First-principles data

At the r²SCAN level, Rh3In (P63/mmc) shows a lattice constant a of 5.575 Å, a lattice constant c of 4.509 Å, a density of 11.59 g/cm³, a mean distance to the nearest neighbour of 2.739 Å and a mean distance from Rh to its 12 nearest neighbours of 2.775 Å. According to r²SCAN, lithium incorporated on the gold sublattice in tetragonal YAuGa6 (P4/mmm, No. 123) (1 in 4) has a lattice constant a of 4.467 Å, a lattice constant c of 7.575 Å, a mean distance from the doped site to its 8 nearest neighbours of 2.542 Å and a change in volume per atom of -1.095 %. At the r²SCAN level, zinc incorporated on the cadmium sublattice in tetragonal BeCd4Te5 (I-4, No. 82) (1 in 12) shows a lattice constant a of 9.999 Å, a lattice constant c of 6.358 Å, a mean distance from the doped site to its 4 nearest neighbours of 2.675 Å and a change in volume per atom of -1.357 %. According to r²SCAN, tetragonal ZrAg5 (P4/mmm, No. 123) has a lattice constant a of 2.971 Å, a lattice constant c of 12.28 Å, a density of 9.658 g/cm³, a mean distance to the nearest neighbour of 2.896 Å and a shortest distance between two atoms of 2.875 Å. At the r²SCAN level, titanium incorporated on the iron sublattice in tetragonal K2TlFeO4 (I-4, No. 82) (1 in 4) (remark: not the ground state) shows a lattice constant a of 5.977 Å, a lattice constant c of 7.852 Å, a mean distance from the doped site to its 4 nearest neighbours of 1.831 Å and a change in volume per atom of 1.779 %. At the r²SCAN level, AuAg2In4 (P-1) shows a lattice constant a of 4.423 Å, a lattice constant b of 5.762 Å, a lattice constant c of 6.846 Å, a density of 9.202 g/cm³, a mean distance to the nearest neighbour of 2.810 Å and a mean distance from Ag to its 10 nearest neighbours of 2.927 Å. At the r²SCAN level, Si substituting for Sb in La2Ni4SbAs3 (P-4m2) (1 in 4) shows a lattice constant a of 4.266 Å, a lattice constant c of 9.638 Å, a mean distance from the doped site to its 4 nearest neighbours of 2.325 Å and a change in volume per atom of -1.617 %. At the r²SCAN level, tetragonal RuIrCuAl (P4mm, No. 99) shows a lattice constant a of 2.875 Å, a lattice constant c of 6.334 Å, a density of 12.17 g/cm³, a mean distance to the nearest neighbour of 2.528 Å and a shortest distance between two atoms of 2.475 Å. At the r²SCAN level, arsenic incorporated on the molybdenum sublattice in A15 Mo3Al (1 in 24) shows a lattice constant a of 4.952 Å, a mean distance from the doped site to its 14 nearest neighbours of 2.897 Å and a change in volume per atom of 0.361 %. At the r²SCAN+D3(BJ) level, monoclinic RbVOBr4 (C2, No. 5) shows a lattice constant a of 12.30 Å, a lattice constant b of 4.533 Å and a lattice constant c of 7.450 Å. According to HSE, gold incorporated on the magnesium sublattice in trigonal SrMg2H6 (P-31m, No. 162) (1 in 6) has a lattice constant a of 5.218 Å, a lattice constant c of 5.073 Å, a mean distance from the doped site to its 6 nearest neighbours of 1.979 Å and a change in volume per atom of -0.862 %. At the r²SCAN level, Mo substituting for Mg in MgC2 (P42/mnm) (1 in 16) shows a lattice constant a of 3.927 Å, a lattice constant c of 4.897 Å, a mean distance from the doped site to its 2 nearest neighbours of 2.134 Å and a change in volume per atom of -1.218 %.